Computed values

Formula, Space group, Case, Method, Remark, Result
"gallium zinc oxide (amorphous, 1 Ga per 2 Zn)", -, "O atom (bonded to 1 Ga and 3 Zn; 2.84 Å from the defect) at an O vacancy holding one H (charge +1; as H on metal; the missing O was bonded to 1 Ga and 2 Zn; nearest metals Ga at 1.8 Å, Zn at 1.9 Å, Zn at 2.4 Å, Zn at 3.3 Å and Zn at 3.4 Å)", DFT (r2SCAN), such values missed their lab check; a learned potential made the glass, ¹⁷O C_Q -2.48 MHz; quadrupole asymmetry parameter η 0.58
"indium zinc oxide (amorphous, 1 In per 2 Zn)", -, "H atom (neighbours Zn at 1.60 Å (which has 3 O), In at 1.82 Å (5 O); nearest O at 2.37 and 2.43 Å) at interstitial H (charge -1; as H on metal; nearest metals Zn at 1.6 Å, In at 1.8 Å, Zn at 2.4 Å, Zn at 2.9 Å and Zn at 3.1 Å)", LAK on r2SCAN geometries, "such values missed their lab check, which had only other elements; a learned potential made the glass; usually not the lowest form at this charge", quadrupolar coupling C_Q(²H) 0.102 MHz; quadrupole asymmetry parameter η 0.11
SiH₃Cl adsorbed on Si-terminated CoSi₂(111) carrying 3.4 preadsorbed C2H5C5H4 per nm², -, 1.49 nm² surface supercell, rev-vdW-DF2, the layer has a lower arrangement that the search missed, "q_Bader(ads) -0.02 e; work function change upon adsorption, ΔΦ 0.36 eV; highest-frequency harmonic mode of the adsorbate 2224 cm-1"
4H-SiC, P63mc, "Be on Si's site next to Ti on Si's site, on the hexagonal site of Si and the quasi-cubic site of Si, net spin 1 μB at charge -1 and 0 μB at charge -2", HISS, -, total mass-weighted distortion ΔQ (-1/-2) 1.32 amu^½ Å; largest shift in atomic position between the relaxed -1 and -2 charge states 0.28 Å
MgZnO2, Pmc21, "C on O's site, an ordered alloy, on the 2a site with 2 Mg + 2 Zn neighbours at a mean 1.98 Å, with the pure elements as reservoirs", rev-vdW-DF2 with HSE06 band edges, not checked against measurements, formation energy ΔEf with the Fermi level at the center of the bandgap 7.98 eV; most stable charge state with the Fermi level at midgap 2 e
amorphous Ga-Zn oxide (Ga:Zn = 1:5), -, "Zn atom (bonded to 4 O; 2.43 Å from the defect) at interstitial H (charge +1; as a hydroxyl; nearest metals Zn at 2.4 Å, Ga at 2.5 Å, Zn at 2.6 Å, Zn at 2.6 Å and Zn at 2.8 Å)", DFT (r2SCAN), "not checked against measurements; a learned potential made the glass; includes a lasting rearrangement of the glass; without the cell's charged background, about 0.2 eV higher per unit of positive charge; with the core hole its sign may differ", "Zn 1s binding energy shift without final-state effects, relative to the Zn average in the defect-free film 0.40 eV; initial-state Zn 1s core-level shift (CLS) from the same atom's binding energy in the pristine structure 0.20 eV"
monoclinic HfO₂, -, "N_{O}-Sc_{Hf} associate, ground-state structure at each charge state q", DD-r2SCAN, the spin is unsure; not checked against measurements, (2+/+) defect level above the top of the valence band 1.86 eV; pressure coefficient of ε(+2/+1) − EV 6 meV/GPa; pressure coefficient of EC − ε(+2/+1) 1 meV/GPa
Si(100)(2×1) with two H atoms per dimer (one on each Si), -, "etch step (*Si)2(*SiH)SiF + HF(g) + H2O(g) → (*Si)2SiF2 + *SiH2 + H2O(g) (HF breaking the Si-Si dimer bond, with H2O as the proton's relay; biaxially strained by +2%), 1.23 nm² supercell", rev-vdW-DF2//r2SCAN+rVV10, r2SCAN+rVV10 missed its lab check on barriers; a higher saddle may lie on the way; the saddle covers only part of the step, forward barrier from the adsorbed state 1.10 eV